First-principles data

## Ba2C2I (C2/c, #15)
SevenNet-0 (machine-learned potential) results
remark: doubtful: it relaxed to a cell whose proportions differ from the given one's by over 8%
modulus of rigidity (Hill average): 7.66 GPa
aggregate Young's modulus Y (VRH): 20.92 GPa
ν_VRH: 0.365
polycrystalline longitudinal sound velocity: 2.896 km s⁻¹
transverse sound velocity v_t of the polycrystalline aggregate: 1.335 km s⁻¹
Debye temperature Θ_D from the average sound velocity: 139.8 K

## ordered HfIn0.8Al0.2 (P4/mmm, #123)
PBEsol+SOC results
average volume per atom: 20.2 Å^3/atom

## Rn (Im-3m, #229), P = 6 GPa
PET-MAD-S 1.6+D3(BJ) (machine-learned potential) results
average volume per atom: 43.2 Å^3/atom

## Cu4Zn2SnGeSe8 (C2, #5), P = 1 GPa
TPSSh results
theoretical minimum direct band gap: 0.759 eV